Computed values

formula; symmetry; case; functional; remark; result
clean (110) surface of molybdenum; -; "C atom (bonded to 3 H and Al; one of 2 alike) of intact adsorbed AlMe2Cl, coverage 0.89 per nm²"; RPBE ΔSCF on r2SCAN+rVV10 geometries; "its lab check passed, but had no case like this; at best metastable, as a reacted form is lower"; C 1s binding energy (referenced to the Fermi level, calibrated to one measured line) 283.52 eV
surface reaction Al(N(CH₃)₂)F(ads) → Al(N(CH₃)₂)(ads) + F(ads) on NiAl(110) with Al/Ni termination; -; -; harmonic transition-state theory on RPBE//rev-vdW-DF2; -; "decadic logarithm of the forward rate coefficient in s⁻¹ at 200 °C 5.7; decadic logarithm of the forward rate coefficient in s⁻¹ at 300 °C 7.1; decadic logarithm of the forward rate coefficient in s⁻¹ at 400 °C 8.1; log₁₀(k_−1/s⁻¹), reverse step, per site with θ = 1 for each reacting adsorbate, T = 300 °C 12.6"
exchange reaction MoO₂Cl₂(g) + SiH(CH₃)₃(g) → MoH(O)₂Cl(g) + SiCl(CH₃)₃(g); -; -; PBE0-D3(BJ)//ωB97X-D3(BJ); not checked against measurements; H(products) − H(reactants) at 298 K 15.9 kJ/mol
gas-phase reaction ZrEt4 → ZrHEt3 + C2H4; -; -; ωB97M-V//PBE0-D3(BJ); not checked against measurements; "molar enthalpy of reaction, Δ_rH_m, at 298 K 115.0 kJ/mol; reaction Gibbs free energy at 298 K and 1 bar 78 kJ/mol; reaction Gibbs free energy at 500 K and 1 bar 49 kJ/mol; reaction Gibbs free energy at 700 K and 1 bar 20 kJ/mol"
SiHCl₃* dissociation to SiCl₃* + H* on the CoSi(100) surface exposing both Co and Si; -; -; harmonic transition-state theory on optB88-vdW//rev-vdW-DF2; "the same calculation in rev-vdW-DF2 missed its lab check on barriers; a pose with a barely broken bond is lower; it probably has a faster way to split; an earlier saddle may be higher; further bonds break past the saddle"; "decadic logarithm of the forward rate coefficient in s⁻¹ at 200 °C 11.7; decadic logarithm of the forward rate coefficient in s⁻¹ at 300 °C 11.9; decadic logarithm of the forward rate coefficient in s⁻¹ at 400 °C 12.0"
potassium; Cmcm; r2SCAN structure, axes a < b < c; LAK; in the main functional it relaxed into a higher symmetry; "specific Sharvin conductance, (001) plane 0.325 ×10¹⁵ S/m²; specific Sharvin conductance, (100) plane 0.326 ×10¹⁵ S/m²; specific Sharvin conductance, (010) plane 0.326 ×10¹⁵ S/m²; specific Sharvin conductance, (110) plane 0.326 ×10¹⁵ S/m²; specific Sharvin conductance, (101) plane 0.327 ×10¹⁵ S/m²; specific Sharvin conductance, (011) plane 0.327 ×10¹⁵ S/m²"
polar orthorhombic (Pca21) Hf0.5Zr0.5O2 with Sc on 6.25% of the cation sites and compensating vacancies on 1.56% of the O sites; -; (001) film at 0% biaxial strain, one quasi-random Hf15Zr15Sc2O63 cell, lowest unconstrained path found for polarization reversal in 32 formula units; HSE06 on r2SCAN+rVV10 geometries; "not checked against measurements; the path passes a structure below both polar states"; ΔEsw (switching barrier) 34.3 meV per formula unit
amorphous InGaZnO₄ quenched at 3 K/ps; -; "O atom (bonded to 1 In, 1 Ga and 1 Zn; 2.94 Å from the defect) at interstitial H (charge -1; as H on metal; nearest metals Zn at 1.7 Å, Ga at 1.8 Å, Ga at 3.0 Å, Zn at 3.3 Å and Ga at 3.3 Å)"; LAK on r2SCAN geometries; "such values missed their lab check; a learned potential made the glass; usually not the lowest form at this charge; includes a lasting rearrangement of the glass"; ¹⁷O quadrupole coupling constant (C_Q) 4.84 MHz
dissociation step *CH₃C(C)OH → *CH₃CC + *OH on the (0001) facet of Ru; -; -; harmonic transition-state theory on rev-vdW-DF2; this method missed its lab check on barriers; "decadic logarithm of the forward rate coefficient in s⁻¹ at 200 °C 6.8; decadic logarithm of the forward rate coefficient in s⁻¹ at 300 °C 7.9; decadic logarithm of the forward rate coefficient in s⁻¹ at 400 °C 8.6; log₁₀(k_−1/s⁻¹), reverse step, per site with θ = 1 for each reacting adsorbate, T = 300 °C 3.2"
reaction [Fe(H₂O)₆]³⁺ + C₃H₅O₃⁻ ⇌ [Fe(C₃H₅O₃)(H₂O)₄]²⁺ + 2 H₂O in aqueous solution; -; ligand, in any protonation state: L-lactate; r2SCAN-D4/SMD//B3LYP-D4 with 12 explicit outer waters; "the same calculation in ωB97M-V/SMD missed its lab check; the method's mean absolute error on like measurements is 1.9 log units"; log stability constant (log₁₀ K) at 25 °C 4.4
Si(100)-(2×1), with one H on each dimer atom; -; etch step Cl2(g) → Cl (on a further Si) + Cl (on the site's own Si and its neighbour Si), with the surface's Si-Si (the named bond) parted (the first reaction of Cl2 near the Si-Si dimer bond of (*Si)2(*SiH)SiCl), 1.18 nm² cell; HSE06-D3(BJ)//r2SCAN+rVV10; not checked against measurements; "E_ads before reaction (negative = bound) -0.30 eV; reaction energy relative to the separated reactants -1.59 eV"
dried amorphous SiO2, with strained, exposed Si and 1.4 free OH per nm²; -; reaction O-H* + SiMe3(NMe2) → O-SiMe3* + HNMe2 (first ligand exchange), 1.45 nm² cell; r2SCAN+rVV10; "this method missed its lab check on barriers; one patch of a glass that a learned potential made"; "ΔE‡ measured from the infinitely separated reactants -0.43 eV; ΔE‡_rev (adsorbed products) 1.09 eV"